DFT results

Calculations on RhIn$_{2}$ (space group No. 225) with r²SCAN yield an electronic density of states near the Fermi level (within about 0.2 eV) of 0.495 states/eV per atom, a mean Fermi velocity ⟨v$_{F}$⟩ of 8.875 10⁵ m/s, a shear modulus (VRH average) of 31.44 GPa, a VRH Young's modulus of 85.88 GPa, a single-crystal elastic constant C11 of 148.4 GPa and a single-crystal elastic constant C12 of 86.01 GPa.